First-principles data

HISS gives a vacant indium site neighboring a gallium dopant on an indium site (VIn–GaIn) in c-diindium trioxide (In sites with 6 O ligands, mean bond length 2.19 Å, and 6 O ligands, mean bond length 2.19 Å, net spin moment 1 μB when the charge is 0 and 0 μB when it is -1) (remark: such barriers missed their lab check, and real ones can be far lower) a classical capture barrier from the configuration-coordinate curves (electron capture at charge 0) of 0.09 eV and a Marcus capture barrier (electron capture at charge 0) of 0.09 eV.
HISS gives a vacant oxygen site neighboring a lanthanum dopant on a zirconium site (VO–LaZr) in hafnium zirconate (Pc, no. 7) (1Hf+2Zr-coordinated O site (mean 2.11 Å), net spin polarization 0 μB in the -1 charge state and 1 μB in the -2 charge state) (remark: one charge is never the lowest (negative U); such barriers missed their lab check, and real ones can be far lower) a classical capture barrier from the configuration-coordinate curves (electron capture at charge -1) of 0.04 eV and a Marcus capture barrier (electron capture at charge -1) of 0.04 eV.
r²SCAN gives a vacant oxygen site neighboring a zirconium dopant on a gallium site (VO–ZrGa) in monoclinic gallium sesquioxide (with the Ga site 6-coordinated by O (⟨d⟩ = 2.00 Å) and the O site 3-coordinated by Ga (⟨d⟩ = 1.87 Å), net spin moment 0 μ_B at q = +1, 1 μ_B at q = 0) (remark: the pair isn't bound at some charges; one charge would lose its carrier to a band; the host also self-traps holes; such barriers missed their lab check, and real ones can be far lower) a classical capture barrier from the configuration-coordinate curves (hole capture at charge 0) of 1.24 eV.
HISS predicts that As on Si's site next to interstitial H in 4H-SiC (P63mc) (on the quasi-cubic site of Si, net spin 1 μB at charge +1 and 0 μB at charge 0, in a metastable form at charge 0) (remark: one charge is never the lowest (negative U); such barriers missed their lab check, and real ones can be far lower) has a classical capture barrier from the configuration-coordinate curves (electron capture at charge +1) of 1.09 eV, a Marcus capture barrier (electron capture at charge +1) of 0.77 eV, a classical capture barrier from the configuration-coordinate curves (hole capture at charge 0) of 0.44 eV and a Marcus capture barrier (hole capture at charge 0) of 0.35 eV.